Calculated properties

formula & space group & method & remark & DOS within ~0.2 eV of E$_F$ [states/eV per atom] \\
\hline
rhombohedral Ga1 In1 Se3 & R3c & LAK & doubtful & 0.012 \\
monoclinic Al3 Cu1 Ti2 & Cm & DFT-PBE & - & 0.749 \\